Calculated properties

Calculations on a Rh substitutional on Hf in HfC (space group Fm-3m, cubic) with optB86b-vdW on r²SCAN geometries (remark: not checked against measurements) yield a Rh impurity formation energy, referenced to bulk Rh and bulk Hf of 4.45 eV. Calculations on the aqueous cleavage of the Si-N bond of SiCl(OH)2-NHSiH3 (a cluster model of nitride with leftover Cl) by H2PO4⁻ (explicit solvation by 3 further H2O, 1 mol dm⁻³ etchant, by an associative mechanism) with B3LYP-D4/C-PCM (remark: this method missed its lab check; ωB97M-V's Si-N barriers are far below those from measured etch rates) yield a Gibbs free energy at 25 °C of the upper point relative to the lower point (points taken from the ωB97M-V barrier) of 14.7 kJ mol⁻¹. With r²SCAN+rVV10, we obtain for the reaction H2O(g) → O(surface) + H2(g) on initially unpassivated palladium (111) surface with oxygen adsorbed to an areal density of 1.3 atoms/nm² (cell area 0.79 nm²) (remark: this method missed its lab check; its electronic state is in doubt; r2SCAN+rVV10's magnetism here may be an artefact) a mean energy of reaction for building up this coverage from zero of 1.13 eV. With r²SCAN+rVV10, we obtain for the band of the C-H stretch of CH3 bonded to N (the 2nd highest in wavenumber of 3 such; one mode per cell) at the reacting site after the step Ti(NMe2)4 → Ti(NMe2)3* + NMe2* on (2×2)-O/Ru(0001), 0.25 ML in hcp hollow sites (simulation cell of 1.0 nm²) (remark: not checked against measurements; the product may have lower forms) an IIR per cell (E ⊥ surface) of 2.2 km/mol. Calculations on an O atom (bonded to 2 In and 1 Ga; 3.42 Å from the defect) at an O vacancy (charge 0; the missing O was bonded to 2 In and 2 Ga; nearest metals In at 1.8 Å, Ga at 1.8 Å, In at 2.1 Å, Ga at 2.3 Å and Ga at 3.7 Å) in amorphous In-Ga-O with In:Ga = 2:1 with r²SCAN (remark: not checked against measurements; a learned potential made the glass; with the core hole its sign may differ) yield an initial-state O 1s core-level shift (CLS) from the mean O binding energy in the defect-free film of -0.30 eV and an initial-state oxygen 1s core-electron binding energy minus that of the same atom without the defect of 0.36 eV. Calculations on H3O⁺ attack on SiH2F-SiH3 (a molecular model of silicon) in water with hydrolysis of the Si–Si bond (explicit solvation by 3 further H2O, 1 mol dm⁻³ etchant, by an associative mechanism) with PBE0-D3(BJ)/SMD//B3LYP-D4 (remark: this method missed its lab check; no saddle was found, so a constrained structure stands in for it; probably too high, as the hydronium must stay beside the bond) yield a Gibbs energy of activation Δ‡G for TS1 measured from the isolated reactants (formation of the Si-O bond, 25 °C) of 54.5 kJ mol⁻¹. With LAK with a full core hole on r²SCAN geometries, we obtain for an O atom (neighbours Ga at 1.81 Å (which has 4 O), Ga at 1.87 Å (4 O), Ga at 1.92 Å (5 O)) in amorphous Ga-Zn oxide (Ga:Zn = 2:1) (defect-free, quenched sample 7, 1 eV broadening, energy scale calibrated to ZnO's measured peak) (remark: not checked against measurements; a learned potential made the glass) a σ_peak (O K-edge absorption, 1st of 4 peaks) of 1.04 Mb, an oxygen K-edge photoabsorption cross section at peak 2 of 4 of 0.82 Mb, a σ_peak (O K-edge XAS, peak 3 of 4) of 0.59 Mb and an absolute height of the 4th of 4 oxygen K-edge XAS peaks of 0.62 Mb. Calculations on a Bi–Te defect pair (Bi_Si–Te_Si) in diamond cubic Si (space group Fd-3m, cubic) (charge +1, atom: Si with 3 Si at 2.34 to 2.36 Å and 1 Te at 2.56 Å, 2.6 Å from the defect) with r²SCAN ΔSCF (remark: such values missed their lab check; one k-point can split like atoms by about 0.3 eV; the frozen core may make Si's shifts 10 to 20% too large) yield a ΔEB(Si 2p) relative to the perfect crystal of 0.71 eV, an initial-state contribution to the Si 2p core-level shift relative to the perfect crystal of 0.86 eV and a ΔEB(Si 2p) due to final-state effects (vs. the pristine host) of -0.15 eV. With HSE, we obtain for a W substitutional on Sn in rutile SnO2 (charge +1, spin 1/2, about D2h symmetry, nucleus: W with 6 O at 1.95 to 1.99 Å, part of the defect and with the most spin) (remark: transition-metal guests' couplings missed their lab check; sensitive to the k-mesh; much of the isotropic part may be the PAW potential's error; the PAW potential made test molecules' isotropic parts too large; the orbital term is left out, and may be large; the isotropic part lacks core polarization; in a test radical the isotropic part was over 25% off the all-electron value) a ¹⁸³W hyperfine tensor principal value of smallest magnitude of -61.1 MHz, a ¹⁸³W hyperfine tensor principal value of intermediate magnitude of -68.3 MHz and a largest-magnitude principal value of the ¹⁸³W hyperfine tensor of -165 MHz. With r²SCAN, we obtain for a P–H defect pair (P_Te–H_i) in zinc-blende ZnTe (charge 0, C3v symmetry, local vibrational mode: the 7th highest of 7 found about its light atoms, mostly of atoms other than the defect's H and P, in a phonon gap) (remark: the defect has a further local mode, which wasn't calculated) a fraction of the mode's kinetic energy on a nearby Te atom (4th largest contribution among 4 such atoms) of 0.03. Calculations on the band of the rock of CH3 bonded to N (the 2nd highest in wavenumber of 3 such; 2 modes per cell) at the reacting site after the step SiMe3(NMe2) → SiMe3* + NMe2* on bare (0001) surface of β-Si3N4 (simulation cell of 1.5 nm²) with rev-vdW-DF2 (remark: not checked against measurements; the product may have lower forms) yield an IIR per cell (E ⊥ surface) of 0.2 km/mol. Calculations on a short-circuited TaN(111)/Hf0.5Zr0.5O2(001)/TaN(111) capacitor with a polar Pca2_1 film and Ta-terminated electrodes (8 cation planes thick, ordered alloy, rock-salt TaN strained to fit the film, abrupt single-domain model, polarization counted from cubic fluorite, with 1/2 O added and 1/2 H added for each outermost cation at its top interface, polarized away from the top interface) with HSE06 band edges on the r²SCAN+rVV10 line-up (remark: this method missed its lab check; an electrode reconstructed) yield an n-type SBH (polarization away from the interface) of 0.71 eV, an EC − EF at the interface that the polarisation points towards of 2.20 eV, a Φp (P pointing away from the interface) of 5.09 eV and a hole injection barrier at the electrode to which the polarization points of 3.59 eV. Calculations on the aqueous conversion of [Zn(C3H4N2)3(H2O)3]²⁺ (octahedral, singlet, ligand bound by 3 ring N, protonated at ring N ×3) to [Zn(C3H4N2)3(H2O)]²⁺ (tetrahedral, singlet, ligand bound by 3 ring N, protonated at ring N ×3) (balanced by liquid water; ligand, in any protonation state: imidazole) with PBE0-D3(BJ)/SMD//B3LYP-D4 with no outer waters (remark: not checked against measurements) yield a standard free energy change ΔG° at 25 °C of -26.8 kJ mol⁻¹. With GGA-PBEsol, we obtain for randomly distributed substitutional Ti on Al sites in NiAl (space group Pm-3m, cubic) (defect-to-lattice-site ratio 6.1:100, corresponding to 12% of the aluminum positions) a minimum interatomic distance r_min for Ti-Ti pairs of 2.92 Å, a d_min(Ti–Al) of 2.84 Å, a d_min(Ti–Ni) of 2.46 Å, a minimum interatomic distance r_min for Al-Al pairs of 2.82 Å, a d_min(Al–Ni) of 2.46 Å and a minimum interatomic distance r_min for Ni-Ni pairs of 2.71 Å. With r²SCAN with a full core hole, we obtain for an O atom (neighbours Ga at 1.87 Å (which has 4 O), Zn at 1.89 Å (4 O), Zn at 2.02 Å (4 O)) in amorphous Ga-Zn-O with Ga:Zn = 1:2 (quenched configuration 4, free of defects, after an energy-lowering rearrangement, broadening width 1 eV, measured ZnO peak used as the energy calibration standard) (remark: not checked against measurements; a learned potential made the glass) a σ_peak (O K-edge absorption, 1st of 3 peaks) of 1.29 Mb, an oxygen K-edge photoabsorption cross section at peak 2 of 3 of 0.58 Mb and a σ_peak (O K-edge XAS, peak 3 of 3) of 0.49 Mb. With harmonic transition-state theory on RPBE//rev-vdW-DF2, we obtain for the reaction SiCl* → Cl* + Si* on Ru/Si-terminated CsCl-type RuSi(110) precovered with 6.2 P per nm² (A = 0.97 nm²) (remark: the surface itself rearranges; the barrier may be too high, as the path starts above the reactants' lowest state) a log₁₀(k_−1/s⁻¹), reverse step, per site with θ = 1 for each reacting adsorbate, T = 300 °C of 13.0. With r²SCAN, we obtain for an O atom (neighbours Ga at 1.83 Å (which has 3 O), Ga at 1.87 Å (4 O), In at 2.22 Å (5 O); 2.12 Å from the defect) at an O vacancy holding one H (charge +1; as H on metal; the missing O was bonded to 1 In and 2 Ga; nearest metals Ga at 1.6 Å, Ga at 2.0 Å, In at 2.5 Å, Ga at 3.3 Å and Ga at 3.6 Å) in amorphous In-Ga-O with In:Ga = 1:5 (remark: not checked against measurements; a learned potential made the glass; without the cell's charged background, about 0.2 eV higher per unit of positive charge; with the core hole its sign may differ) an initial-state O 1s core-level shift (CLS) from the mean O binding energy in the defect-free film of 0.36 eV and an initial-state oxygen 1s core-electron binding energy minus that of the same atom without the defect of 0.75 eV. With rev-vdW-DF2, we obtain for a CH3 overlayer on the Al/Cu-terminated θ-CuAl2(101) surface (A = 1.41 nm²) (remark: not checked against measurements; at best metastable in rev-vdW-DF2) an average chemisorption or physisorption energy per adsorbate at 8.5 per nm², negative if bound of -1.91 eV and an average chemisorption or physisorption energy per adsorbate at 9.9 per nm², negative if bound of -1.80 eV. Calculations on the aqueous oxidation of the Ga-P bond of Ga(OH)2(H2O)-PH2 (a cluster model of GaP) by H2O2 (4 further explicit waters, etchant at 1 mol/L, multistep oxidation) with ωB97M-V/SMD//B3LYP-D4 (remark: this method missed its lab check; probably too high, as this functional overestimates saddles with a long O-O bond; includes the metal's uptake of water; the metal may hold too few waters) yield a free energy of transition state 3 relative to the isolated reactants, P-O bond forming while the Ga-P and O-O bonds break with H transfer, 25 °C of 95.1 kJ mol⁻¹. With r²SCAN-D4//ωB97X-D3(BJ), we obtain for the gas-phase dissociation MoCl2(NCMe)2 → MoCl(NCMe)2 + Cl (NCMe: acetonitrile) (remark: not checked against measurements) a dissociation energy at 0 K of 2.76 eV. Calculations on breakdown of SiFN(CH3)2 already adsorbed on Co/Si-terminated CoSi2(110) into N(CH3)2* and SiF* with rev-vdW-DF2 (remark: this method missed its lab check; the surface itself rearranges) yield an activation barrier relative to the adsorbed reactant of 0.49 eV. Calculations on C on O's site next to Ga on Si's site in α-quartz SiO2 (space group P3221) (in its lowest form at each charge) with r²SCAN (remark: the pair may not be bound; not checked against measurements) yield a transition level ε(−1/−2) measured from the VBM of 5.05 eV. Calculations on the band of the symmetric Rh-C stretch of CH3 bonded to two Rh (one mode per cell) at the reacting site after the step AlMe3 → AlMe2* + Me* on clean (111) surface of rhodium (simulation cell of 1.0 nm²) with r²SCAN+rVV10 (remark: the product may have lower forms) yield a ⟨d⟩ of the stretching bonds of 2.134 Å and an interatomic force constant along the bond axis, from the Cartesian Hessian of 5.6 eV/Å². With LC-ωPBE, we obtain for Ge dangling bond back-bonded to two Ge and one O near the GeO2/Ge(001) interface (0.9 Å into the Ge from interface 1, total charge 0, reaction: Ge• + HF → Ge-F + H) (remark: one path at one site in one model; a route with other bond changes is lower; the path isn't fully converged; more than one step, with one saddle converged; not checked against measurements) a transition-state energy, ETS, with the bare neutral dangling bond and HF in the gas phase as the energy zero of 1.59 eV.